Calculated properties

P-4m2 AlGaAs2(100) [zincblende (110)] on R-3m BaGeF6(11-20); r2SCAN+rVV10; work of interfacial separation: 0.23 J m-2; closest atomic contact across the interface: 1.90 Å; interfacial dipole: 0.95 eV
R-3 BaSnF6 (01-12)/Fm-3m HfO2 (110); r2SCAN+rVV10; work of interfacial separation: 1.66 J m-2; closest atomic contact across the interface: 1.95 Å; interfacial dipole: 0.83 eV
O in place of As at the interface of TiN(001) on In0.5Ga0.5As(001), 1.44×10¹⁴ per cm²; r²SCAN (remark: an idealized interface; this method failed its lab check on Si and Ge); energy to transfer the dopant from the In0.5Ga0.5As interior to the interface: -1.63 eV
Pd (001)/YF3 (001); r2SCAN+rVV10; interfacial distance: 2.04 Å
bilayer with PdSe2 on top of WSSe; HSE06 with r2SCAN's spin-orbit shift; computed band gap E_g of WSSe: 1.904 eV; computed band gap E_g of PdSe2: 2.252 eV
P2_1/m HfSe3 (001)/Immm CsS (011); r2SCAN+rVV10; work of interfacial separation: 0.26 J m-2; closest atomic contact across the interface: 3.64 Å; interfacial dipole: 1.77 eV
Sr0.5Pb0.5TiO3/SrZr0.5Sn0.5O3 heterostructure, coherently strained to (001)-oriented KTa0.5Nb0.5O3; a dielectric-dependent hybrid+SOC; valence band lineup (Sr0.5Pb0.5TiO3 measured from SrZr0.5Sn0.5O3): 1.621 eV; computed band gap E_g of Sr0.5Pb0.5TiO3: 2.620 eV; computed band gap E_g of SrZr0.5Sn0.5O3: 6.782 eV
ZrIr3/AlGaAs2 (001); r2SCAN with HSE06 band edges (remark: this method failed its lab check); electron injection barrier: 0.44 eV; hole injection barrier: 1.29 eV
Ru3Fe on amorphous Al2O3; r2SCAN with HSE06 band edges (remark: a learned potential made the glass; doubtful); hole injection barrier: 3.91 eV
C2/m Al2O3 (100)/P6_3/mmc WSe2 (0001); r2SCAN+rVV10; work of interfacial separation: 0.38 J m-2; closest atomic contact across the interface: 3.18 Å; interfacial dipole: 0.12 eV
HfO2–crystalline Nb3Re interface, interfacial oxygen 4.5 nm⁻²; r²SCAN (remark: a learned potential made the glass; this method failed its lab check); EWF: 4.004 eV
I4/mmm NbGa3(001) on Fm-3m Mg2Si(111); r2SCAN+rVV10; closest atomic contact across the interface: 2.53 Å; interfacial dipole: 1.51 eV
TiCu2Al/ZnTe (110); r2SCAN with HSE06 band edges (remark: this method failed its lab check); electron injection barrier: 0.99 eV; hole injection barrier: 0.97 eV
Fm-3m HfO2(110), distorted by relaxation, on Fm-3m TiC(100); r2SCAN+rVV10 (remark: an idealized interface; this method failed its lab check); frozen-ion inverse interfacial capacitance: 3.5 m²/F; ΔEOT (frozen ions): 1.2 Å
Pm-3m YMg (111)/C2/c Nb2O5 (100); r2SCAN+rVV10 (remark: this method failed a lab check: work of separation); work of interfacial separation: 4.50 J m-2
Pm-3m Ti3AlN (111)/R-3m La2GeI2 (0001); r2SCAN+rVV10; closest atomic contact across the interface: 2.88 Å; interfacial dipole: 0.28 eV